Calculated properties

crystal	space group	system	theory	remark	result
Br/Ge(111) at a coverage of one Br on every top-layer Ge atom	-	etch step (*Ge)2GeBr2 → the surface without it + GeBr2(g) (GeBr2 leaving; once the site has reacted with 1 HBr), supercell cross-section 1.25 nm²	rev-vdW-DF2//r2SCAN+rVV10	not checked against measurements; includes the relief of any strain from the step before; includes the strain of a crowded layer	reaction energy (to the adsorbed products, before desorption) -0.69 eV
2H-aluminium nitride	-	vacancy on the N sublattice neighboring Al-site Ge, charge +1, spin 1/2, about Cs symmetry, nucleus: N with 4 Al at 1.86 to 1.90 Å, 4.77 Å from the atom with the most spin, mean of 2 alike	HSE06 hybrid DFT	-	isotropic ¹⁴N hyperfine coupling a 13.8 MHz; axial ¹⁴N hyperfine coupling b (A∥ = a + 2b) 2.11 MHz; quadrupole coupling eQVzz/h of ¹⁴N 0.14 MHz; field-gradient asymmetry η 0.34; net spin on the atom (in its Voronoi cell) 0.045 electrons; net s spin on the atom (in its PAW sphere) 0.005 electrons
wurtzite GaN	P63mc	Li on Ga's site next to O on N's site, charge -1	r2SCAN meta-GGA	-	Bader charge of Ga (mean over 2 atoms 3.8 Å from the defect's centre) 1.61 e; Bader charge of N (mean over 2 atoms 4.0 Å from the defect's centre) -1.62 e; Bader charge of Ga (mean over 2 atoms 4.0 Å from the defect's centre) 1.61 e
clean Ni(111)	-	ordered monolayer of the phosphonic acid C6H7O3P (R-PO(OH)2 → RPO3H* + ½ H2, R = phenyl), 3.21 × 10¹⁴ molecules/cm², 1 per cell	rev-vdW-DF2	this kind of calculation missed its lab check; such tilts were far too large	tilt of the tails from the surface normal 48 degrees